{"compound": "gaseous MoCl4(OiPr)", "method": "PBE0-D3(BJ)", "shortest Mo–Cl bond distance between the central atom and a ligand [Å]": 2.252, "longest Mo-Cl bond length, centre to ligand [Å]": 2.324, "R(Mo-O), central atom-ligand [Å]": 1.767, "intrinsic atomic orbital charge on the central Mo [e]": 1.36, "q(Mo) of the central atom from Bader analysis [e]": 2.23}